Computed values

Calculations on tetragonal CNV$_2$(110) in P4/mmm (8.3 Å film) with DFT-r2SCAN yield a density of states within about 0.2 eV of the Fermi level of 0.776 states/eV per atom.
Calculations on tetragonal CrRu$_2$Zr(110) in P4/mmm (4.5 Å film) with DFT-PBE yield a density of states within about 0.2 eV of the Fermi level of 1.242 states/eV per atom, a spin polarisation near the Fermi level of 43.10 % and a largest spin moment on one atom of 2.367 μB.
With DFT (LDA), we obtain for monoclinic ordered Sn$_{0.5}$Si$_{0.5}$STe in Pm a density of states within about 0.2 eV of the Fermi level of 0.375 states/eV per atom.
Calculations on β-molybdenum diboride(11-20) (9.1 Å film) with DFT-r2SCAN yield a density of states within about 0.2 eV of the Fermi level of 0.410 states/eV per atom.
With DFT-PBE, we obtain for the (0001) surface of SnGe in R-3m (14.4 Å film, hydrogen-capped) (remark: doubtful) a density of states within about 0.2 eV of the Fermi level of 0.029 states/eV per atom.
Calculations on a (10-10) film of K2RhF6 (about 10 Å thick, with Cs for the outermost K) with AM05 yield a density of states within about 0.2 eV of the Fermi level of 0.819 states/eV per atom, a spin polarisation near the Fermi level of -96.01 % and a largest spin moment on one atom of 0.642 μB.
With PBE+rVV10L, we obtain for a (100)-oriented film of ordered NiGe$_{0.5}$Si$_{0.5}$ (about 9 Å thick, with V for the outermost Ge) a density of states within about 0.2 eV of the Fermi level of 0.668 states/eV per atom, a spin polarisation near the Fermi level of 41.81 % and a largest spin moment on one atom of 1.686 μB.
With DFT-PBEsol, we obtain for monoclinic CoRuSi$_2$(001) in P2$_1$ (4.6 Å film) a density of states within about 0.2 eV of the Fermi level of 0.727 states/eV per atom.